zirconium ruthenium boride ZrRu₃B (Pm3̄m, #221) by HISS+SOC => theoretical band gap 0.0 eV
silver indium ruthenium hydride AgInRuH₆ (P312, #149) by mTASK => hole mass (harmonic mean over directions) 0.586 m_e
ordered Ga₀.₅Al₀.₅BN₂ (Pm, #6) by G0W0+BSE => refractive index at 589 nm with excitons 2.204
potassium rubidium chromium hydride KRbCrH₅ (Pmmm, #47) by HSE06 (remark: not the ground state) => mean distance from K to its 10 nearest neighbours 2.843 Å
ordered BaTe₀.₂₅Se₀.₇₅ (R3̄m, #166) by r2SCAN+D3(BJ)-ATM+SOC => mean electron effective mass 0.41 m_e
lithium osmium chloride Li₂OsCl₆ (R3̄, #148) by r2SCAN+D3(BJ)+SOC => net magnetic moment 0.2 μB/atom
Ru₇Pd intermetallic (Im3̄m, #229) by HSE06 (remark: doubtful: the cell is unstable against strain in DFT) => elastic constant C11 73.99 GPa, elastic constant C12 424.7 GPa, elastic constant C44 194.4 GPa
sodium mercury tin selenide Na₂HgSnSe₄ (I4̄, #82) by r2SCAN => elastic constant C33 23.48 GPa, elastic constant C44 12.88 GPa, Poisson's ratio (Hill average) 0.380, longitudinal speed of sound in a polycrystal 2.758 km/s, transverse speed of sound in a polycrystal 1.213 km/s, elastic Debye temperature 130.0 K
ScK₂SbTe₄ (P2/m, #10) by PBEsol => bulk modulus 31 GPa
Ca3Fe2PbO9 (P-3m1), on the lattice of Ba3Fe2PbO9 by vdW-DF2 => net magnetic moment 0.5 μB/atom
MgCN₂ (C2/m, #12) by PBEsol => bulk modulus 104 GPa
PbZrCaSrO₆ (R3, #146), under uniaxial strain of +1.6% in the [11̄00] direction by HSE06 => theoretical band gap 3.8 eV